Calculated properties

When a neutral Au-on-Ru antisite in RuAuZn2 (P4/mmm) (32-atom cell) is calculated with optPBE-vdW, the DOS within ~0.4 eV of EF is 0.358 states/eV per atom. We ran AM05 on a neutral missing bismuth atom (12-fold site) in Ba2GeBi5 (I4mm, No. 107) (32-atom supercell) and found that its DOS within ~0.4 eV of EF is 0.503 states/eV per atom.